According to PBE0-D3(BJ)/SMD//B3LYP-D4, Si–N bond cleavage in Si(NH2)F2-N(SiH3)2 (a silicon nitride cluster model) by OH⁻ with N(CH3)4⁺ in aqueous solution (3 further explicit waters, etchant at 1 mol/L, its parts already together, associative path) (remark: this method missed its lab check) has a ΔG(isolated reactants → Si–N cleavage TS4) at 25 °C of 10.5 kJ mol⁻¹ and a ΔG of the product complex vs. separated reactants (25 °C) of -71.6 kJ mol⁻¹.
At the ωB97M-V/SMD//B3LYP-D4 level, H3PO4-mediated Si–N bond hydrolysis in SiF3–NHBH2 (SiBN cluster model) in water (3 further explicit waters, etchant at 1 mol/L, associative path) (remark: this method missed its lab check) shows a ΔG(isolated reactants → Si–N cleavage TS4) at 25 °C of 26.7 kJ mol⁻¹ and a ΔG of the product complex vs. separated reactants (25 °C) of -20.8 kJ mol⁻¹.
According to r²SCAN-D4/SMD//B3LYP-D4, the reaction in which HO2⁻ in water oxidizes the silicon–silicon bond of the Si model cluster Si(SiH3)F2-SiH3 (1 further explicit water, etchant at 1 mol/L, multistep oxidation) (remark: this method missed its lab check; with so few waters the separated reactants lie too high, so the etchant seems too reactive) has a Gibbs energy of the fourth transition state relative to the separated reactants (2 Si-O bonds form, Si-Si breaks, O-O breaks and H transfer, 25 °C) of -69.8 kJ/mol and a ΔG of the product complex vs. separated reactants (25 °C) of -600.8 kJ mol⁻¹.
At the PBE0-D3(BJ)/SMD//B3LYP-D4 level, the breaking of the Si-O bond in a cluster model of SiO2, SiF3-OSi(OH)3, on reaction with OH⁻ in the aqueous phase (4 further explicit waters, etchant at 1 mol/L, associative path) (remark: this method missed its lab check) shows a relative Gibbs energy of transition state 4 with respect to the separated reactants, Si-O bond breaking and 2 H transfers, at 25 °C of -18.1 kJ mol⁻¹ and a ΔG of the product complex vs. separated reactants (25 °C) of -74.2 kJ mol⁻¹.
According to ωB97M-V/C-PCM//B3LYP-D4, the aqueous cleavage of the Si-O bond of SiF3-OSn(OH)3 (a cluster model of a silicate of Sn) by water (3 further explicit waters, in pure water, associative path) (remark: this method missed its lab check; no saddle was found, so a constrained structure stands in for it; includes the metal's uptake of water; the metal may hold too few waters; forms with a further bridge, which can be much lower, were left out) has a ΔG(isolated reactants → Si–O cleavage TS4) at 25 °C of -24.5 kJ mol⁻¹.
According to r²SCAN-D4/SMD//B3LYP-D4, H3PO4-mediated Si–N bond scission by water at the SiF2-NH unit of the SiF2NH(SiH2NH) ring (silicon nitride cluster model, aqueous phase) (3 further explicit waters, etchant at 1 mol/L, associative path) (remark: this method missed its lab check; in ωB97M-V/SMD it lies below a neighboring minimum, so is no barrier from that side) has a G_rel of the 4th TS (H transfer, 25 °C, zero at separated reactants) of -44.7 kJ mol⁻¹.
According to r²SCAN-D4/SMD//B3LYP-D4, the aqueous cleavage of the Ge-O bond of GeF3-OSi(OH)3 (a cluster model of a silicate of Ge) by acid hydrolysis with H3O⁺ (3 further explicit waters, etchant at 1 mol/L, associative path) (remark: this method missed its lab check) has a relative Gibbs energy of transition state 4 with respect to the separated reactants, Ge-O bond breaking and 2 H transfers, at 25 °C of 13.5 kJ mol⁻¹ and a ΔG of the product complex vs. separated reactants (25 °C) of -12.8 kJ mol⁻¹.
At the ωB97M-V/SMD//B3LYP-D4 level, Si–O bond cleavage in Si(OH)F2-OSi(OH)3 (SiO2 cluster model) by two HF molecules in aqueous solution (3 further explicit waters, etchant at 1 mol/L, its parts already together, associative path) (remark: this method missed its lab check; in ωB97M-V/SMD it lies below a neighboring minimum, so is no barrier from that side) shows a G_rel of the 4th TS (H transfer, 25 °C, zero at separated reactants) of -10.3 kJ mol⁻¹.
At the LC-ωPBE-D3(BJ)/SMD//B3LYP-D4 level, the aqueous cleavage of the Ge-N bond of GeF3-NH2 (a cluster model of the oxidised surface of a nitride of Ge) by HF2⁻ (3 further explicit waters, etchant at 1 mol/L, associative path) (remark: this method missed its lab check) shows a G(TS4) − G(separated reactants), Ge-F forms, H transfer, 25 °C of -30.6 kJ mol⁻¹, a free energy ΔG of the fourth reaction intermediate referenced to infinitely separated reactants (adduct, 25 °C) of -96.2 kJ mol⁻¹, a relative free energy ΔG of the Ge–N bond-breaking transition state TS5 at 25 °C (separated reactants taken as zero) of -24.2 kJ mol⁻¹ and a ΔG of the product complex vs. separated reactants (25 °C) of -113.9 kJ mol⁻¹.
According to ωB97M-V/C-PCM//B3LYP-D4, the F⁻-assisted Si–O hydrolysis step in the aqueous etching of SiO2 (modeled by the SiF3-OSi(OH)3 cluster) (3 further explicit waters, etchant at 1 mol/L, associative path) (remark: this method missed its lab check; in ωB97M-V/SMD it lies below a neighboring minimum, so is no barrier from that side) has a ΔG(isolated reactants → Si–O cleavage TS4) at 25 °C of 6.0 kJ mol⁻¹.
According to ωB97M-V/C-PCM//B3LYP-D4, acetic acid-induced Ta–O scission in TaO(OH)2-OTaO(OH)2 (a cluster mimicking Ta2O5) in aqueous medium (3 further explicit waters, etchant at 1 mol/L, a path on which the metal first binds the new group) (remark: this method missed its lab check; includes the metal's uptake of water; the metal may hold too few waters; forms with a further bridge, which can be much lower, were left out) has a ΔG(isolated reactants → Ta–O cleavage TS4) at 25 °C of -83.9 kJ mol⁻¹ and a ΔG of the product complex vs. separated reactants (25 °C) of -109.6 kJ mol⁻¹.
According to PBE0-D3(BJ)/SMD//B3LYP-D4, the aqueous cleavage of the Si-O bond of Si(OSiH3)3-OH (a cluster model of SiO2) by water (helped by H2PO4⁻) (3 further explicit waters, etchant at 1 mol/L, associative path) (remark: this method missed its lab check) has a ΔG(isolated reactants → Si–O cleavage TS4) at 25 °C of 58.4 kJ mol⁻¹ and a ΔG of the product complex vs. separated reactants (25 °C) of 15.8 kJ mol⁻¹.
At the ωB97M-V/C-PCM//B3LYP-D4 level, the oxidation of Ge(OH)3-SiH3 (cluster model of SiGe) at the Ge-Si bond by CH₃CO₃H in the presence of HF in water (3 further explicit waters, etchant at 1 mol/L, its parts already together, multistep oxidation) (remark: this method missed its lab check) shows a ΔG(isolated reactants → Ge–Si cleavage TS4) at 25 °C of 50.9 kJ mol⁻¹, a Gibbs energy of the fourth intermediate relative to the separated reactants (with the bond broken and nothing in its place, 25 °C) of -28.8 kJ/mol, a Gibbs energy of the fifth intermediate relative to the separated reactants (with the bond broken and nothing in its place, 25 °C) of -27.9 kJ/mol, a Gibbs energy of the sixth intermediate relative to the separated reactants (with the bond broken and nothing in its place, 25 °C) of -19.5 kJ/mol, a Gibbs energy of the seventh intermediate relative to the separated reactants (with the bond broken and nothing in its place, 25 °C) of -18.3 kJ/mol and a Gibbs energy of the eighth intermediate relative to the separated reactants (with the bond broken and nothing in its place, 25 °C) of -14.1 kJ/mol.
At the ωB97M-V/SMD//B3LYP-D4 level, H3PO4-mediated Si–N bond breaking with H3O⁺ participation in the Si(NH2)F2-NHSiH3 cluster model of SiN_x in aqueous media (3 further explicit waters, etchant at 1 mol/L, its parts already together, associative path) (remark: this method missed its lab check; in ωB97M-V/SMD it lies below a neighboring minimum, so is no barrier from that side) shows a G_rel of the 4th TS (H transfer, 25 °C, zero at separated reactants) of -76.0 kJ mol⁻¹.
At the PBE0-D3(BJ)/SMD//B3LYP-D4 level, the wet-etch step in which H3PO4 in water breaks the Si-O bond of the SiO2 cluster model SiF3-OSi(OH)3 (4 further explicit waters, etchant at 1 mol/L, associative path) (remark: this method missed its lab check; in ωB97M-V/SMD it lies below a neighboring minimum, so is no barrier from that side) shows a G_rel of the 4th TS (H transfer, 25 °C, zero at separated reactants) of 35.7 kJ mol⁻¹.
At the r²SCAN-D4/SMD//B3LYP-D4 level, the aqueous cleavage of the Si-O bond of Si(OSi(OH)3)F2-OSi(OH)3 (a cluster model of SiO2) by HF2⁻ (3 further explicit waters, etchant at 1 mol/L, associative path) (remark: this method missed its lab check) shows a ΔG(isolated reactants → Si–O cleavage TS4) at 25 °C of -9.9 kJ mol⁻¹ and a ΔG of the product complex vs. separated reactants (25 °C) of -33.4 kJ mol⁻¹.